NiIn₃ (space group P6₃/mmc, #194) / PET-OMat-S (machine-learned potential) (remark: doubtful: it relaxed to a cell whose proportions differ from the given one's by over 8%) / lowest optical phonon at the zone centre (negative if imaginary) 33.36 cm⁻¹
Pd3AuInSn (space group P3m1) / MACE-MPA-0 (machine-learned potential) / lowest optical phonon at the zone centre (negative if imaginary) 56.40 cm⁻¹
marcasite-type FeP₂, +4.5% equibiaxial strain in (001) / MACE-MPA-0 (machine-learned potential) / lowest optical phonon at the zone centre (negative if imaginary) 180.4 cm⁻¹
HfWO₄ (space group Pc, #7) / MACE-MPA-0 (machine-learned potential) / lowest optical phonon at the zone centre (negative if imaginary) 84.09 cm⁻¹
V₄GaTe₈ (space group F-43m, #216) / SevenNet-0 (machine-learned potential) / lowest optical phonon at the zone centre (negative if imaginary) 60.05 cm⁻¹
Al4P3As (space group Cm) / SevenNet-0 (machine-learned potential) / lowest optical phonon at the zone centre (negative if imaginary) 98.31 cm⁻¹
CaF2-type NiSi₂, pressure: 12 GPa / PET-MAD-S 1.6 (machine-learned potential) / lowest optical phonon at the zone centre (negative if imaginary) 365.1 cm⁻¹
CdHgSeTe (space group P3m1, #156), under uniaxial strain of -1.5% in the [0001] direction, other dimensions fixed / Stillinger-Weber (force field) / lowest optical phonon at the zone centre (negative if imaginary) 52.24 cm⁻¹
MoNbN₂ (space group P4/mmm, #123) / MACE-MPA-0 (machine-learned potential) / lowest optical phonon at the zone centre (negative if imaginary) -252.1 cm⁻¹
ordered W₀.₅Mo₀.₅Se₂, 2D form / DFT (PBE) / lowest optical phonon at the zone centre (negative if imaginary) 100.2 cm⁻¹
TaW₆N₇ (space group R-3, #148) / MACE-MPA-0 (machine-learned potential) / lowest optical phonon at the zone centre (negative if imaginary) -222.7 cm⁻¹
ε-FeSi (space group P213), -3% uniaxial strain along [001] / DFT (PBEsol) / lowest optical phonon at the zone centre (negative if imaginary) 212.6 cm⁻¹